1. PtPdTe3Se (space group P3m1): PBEsol elastic modulus C33 77.68 GPa, elastic modulus C44 30.87 GPa, VRH Poisson's ratio 0.297, longitudinal wave velocity of the polycrystalline aggregate 3.511 km/s, vt (polycrystal) 1.886 km/s, Debye temperature (elastic) 220.9 K
2. LuHI2 (space group P63/mmc): LDA directional harmonic mean hole mass ⟨1/mh*⟩⁻¹ 1.272 m0
3. Al6Ir5 (space group Immm): SCAN (remark: doubtful: it includes the strain energy of another functional's geometry) ΔEf -1.1 eV per atom
4. Sb3AsS3 (space group P21/m): PET-MAD-S 1.6 (machine-learned potential) GH 11.88 GPa, Young's modulus E in the Hill approximation 29.48 GPa, VRH Poisson's ratio 0.241, longitudinal wave velocity of the polycrystalline aggregate 2.729 km/s, vt (polycrystal) 1.594 km/s, Debye temperature (elastic) 175.0 K
5. SbGaSeTe2 (space group R3m), at 2 GPa: rev-vdW-DF2 calculated E_gap 0.0 eV
6. Al3Ag3Co2 (space group P4/mmm), at 5 GPa: LDA density of states within about 0.2 eV of the Fermi energy 0.520 states/eV per atom, spin polarisation in the vicinity of the Fermi level 4.60 %, max. atomic spin moment ms 0.240 μB
7. ordered GaP0.375Sb0.625 (space group P3m1): PBEsol+D3(BJ) (remark: doubtful: it includes the strain energy of another functional's geometry) ΔEf -0.1 eV per atom
8. Bi5InBa2 (space group I4mm): PBEsol ΔEf -0.5 eV per atom
9. ScSb3Se4Te2, nanosheet: LAK directional harmonic mean hole mass ⟨1/mh*⟩⁻¹ 0.637 m0
10. LuCuCoP2 (space group I-4m2): PET-OMat-S (machine-learned potential) elastic modulus C44 73.08 GPa, VRH Poisson's ratio 0.309, longitudinal wave velocity of the polycrystalline aggregate 5.143 km/s, vt (polycrystal) 2.704 km/s, Debye temperature (elastic) 374.1 K
11. FeCo3N (space group Pm-3m), +1.2% uniaxial strain along [110]: LDA magnetic moment per atom 1.4 μ_B/atom
12. FeNi6Ge (space group P4/mmm), +0.8% uniaxial strain along [001]: MACE-MPA-0 (machine-learned potential) mean atomic volume 11 Å3/atom
13. Li2CdSiSe4 (space group Pmn21): PBEsol optical transition energy (median) 5.500 eV
14. Al2Au5Ca2 (space group P4/mmm), +1% biaxial strain in the (100) plane, other dimensions held: r2SCAN E_strain 2.347 meV/atom, mean in-plane stress (negative in compression) 1.781 GPa
15. Al3NiCoPdHf3 (space group P-6): r2SCAN density of states within about 0.2 eV of the Fermi energy 0.366 states/eV per atom
16. C26H18Se2 (space group P-1), at 4 GPa: rVV10 (remark: doubtful) directional harmonic mean hole mass ⟨1/mh*⟩⁻¹ 2.280 m0